Q: What does hybrid DFT (HSE06) give for the (0001) surface of Cs3Nb2Br9 (P63/mmc) (ending in Cs over 3 Br, from the bulk band edges)?
A: The conduction band minimum below the vacuum level is 3.55 eV.

Task: estimate the r2SCAN+rVV10 result for a (110)-oriented surface of Sr5As4 (Cmce, No. 64) (terminated by a half layer of Sr over Sr and As, from the bulk band edges).
Answer: conduction band minimum below the vacuum level 2.23 eV